Calculated properties

Compound	System	Theory	Remark	Result
clean Al(111) single-crystal surface	ordered monolayer of the phosphonic acid C7H9O3P (R-PO(OH)2 → RPO3H* + ½ H2, R = benzyl)	r2SCAN+rVV10 on rev-vdW-DF2 geometries	not checked against measurements; a thicker slab binds a little more weakly; a small difference, which magnifies errors	ΔE per added molecule (3.63 → 4.15 molecules/nm², ΔE < 0 favorable) -2.3 eV; ΔE per added molecule (4.15 → 4.84 molecules/nm², ΔE < 0 favorable) -2.2 eV
clean Ag(111) single-crystal surface	ordered monolayer of the phosphonic acid C6H6F9O3P (R-PO(OH)2 → RPO3H* + ½ H2, R = 1H,1H,2H,2H-perfluorohexyl)	r2SCAN+rVV10 on rev-vdW-DF2 geometries	not checked against measurements; a small difference, which magnifies errors	ΔE per added molecule (2.32 → 2.78 molecules/nm², ΔE < 0 favorable) -1.8 eV; ΔE per added molecule (2.78 → 3.47 molecules/nm², ΔE < 0 favorable) -2.0 eV